Formula; Space group; Method; L* value; CIELAB a* (+ red, − green); CIELAB b*; C*
BaAu₂Bi₂; P4/nmm; r2SCAN+rVV10; 77; 1; 5; 6